Calculated properties

Calculations on Ga_Zn in rhombohedral ZnIn₂SiO₆ (R3̄, No. 148) (substituted fraction x = 1/4) with HSE (remark: doubtful: it includes the strain energy of another functional's geometry) yield an energy of substitution of 1.0 eV.

Calculations on Br substituting for Sn in α-Sn (Fd-3m) (1 in 32) with GGA-PBEsol yield an energy of substitution of 0.6 eV.

With r²SCAN+SOC, we obtain for Cd_Hg in tetragonal CuHg₂GaSe₄ (I4̄2m, No. 121) (substituted fraction x = 1/8) (remark: doubtful: it includes the strain energy of another functional's geometry) an energy of substitution of -0.9 eV.

With HSE, we obtain for Se_Br (next to 1 Fe) in tetragonal Cs₃FeBr₅ (I4/mcm, No. 140) (substituted fraction x = 1/20) an energy of substitution of 1.7 eV.

Calculations on Al_In (site 1 of 2) in hexagonal Ag₂In (P6̄2m, No. 189) (substituted fraction x = 1/9) with GAM (remark: doubtful: it includes the strain energy of another functional's geometry) yield an energy of substitution of 0.2 eV.

Calculations on Te_Sb (site 6 of 8) in triclinic In₂Ga₃Al₃Sb₈ (P1, No. 1) (substituted fraction x = 1/16) with r²SCAN+D3(BJ) (remark: doubtful: it includes the strain energy of another functional's geometry) yield an energy of substitution of 0.3 eV.

With r²SCAN+D3(BJ)-ATM, we obtain for O substituting for F in YSeF (P4/nmm) (1 in 16) an energy of substitution of 1.8 eV.

With LDA, we obtain for Ag_Cu in tetragonal Mg₄AuCu (I422, No. 97) (substituted fraction x = 1/4) (remark: doubtful: it includes the strain energy of another functional's geometry) an energy of substitution of -0.2 eV.

With LDA, we obtain for Sb substituting for S (next to 2 Sn and 1 Zr) in ZrTiSn2S8 (P2/m) (1 in 16) an energy of substitution of 1.3 eV.

With r²SCAN, we obtain for Co_Pd (next to 8 Pd and 4 Ti) in tetragonal ScTiPd₆ (P4/mmm, No. 123) (substituted fraction x = 1/24) (remark: doubtful) an energy of substitution of 0.7 eV.

Calculations on I substituting for Se (site 1 of 2) in Hg2Zn2SeTe3 (Pm) (1 in 4) with TM (remark: doubtful: it includes the strain energy of another functional's geometry) yield an energy of substitution of 0.5 eV.

With r²SCAN, we obtain for Sc_Al (site 1 of 7) in monoclinic GaAl₇N₇As (Pm, No. 6) (substituted fraction x = 1/14) an energy of substitution of -0.6 eV.

With rVV10, we obtain for Mo_Re in monoclinic ReO₂F₃ (P2₁/c, No. 14) (substituted fraction x = 1/8) an energy of substitution of 0.5 eV.

With SG4, we obtain for Rh_Mo in orthorhombic MoP₂ (Cmc2₁, No. 36) (substituted fraction x = 1/12) (remark: doubtful: it includes the strain energy of another functional's geometry) an energy of substitution of 1.2 eV.

With MS-PBEl, we obtain for Si_Ge in cubic V₇Ge (Pm3̄, No. 200) (substituted fraction x = 1/4) (remark: doubtful: it includes the strain energy of another functional's geometry) an energy of substitution of -0.1 eV.

Calculations on Nb_Ta in orthorhombic Ta₂Ru₅As (Pbam, No. 55) (substituted fraction x = 1/8) with r²SCAN yield an energy of substitution of 0.2 eV.